Computed values

- Ga3AlIn3P2As5 (space group Cm): HSE06 mean distance from Al to its 4 nearest neighbours 2.454 Å, mean distance from Ga to its 4 nearest neighbours 2.468 Å
- Ga7AlIn4P6As6 (space group P1): r2SCAN mean distance from Al to its 4 nearest neighbours 2.449 Å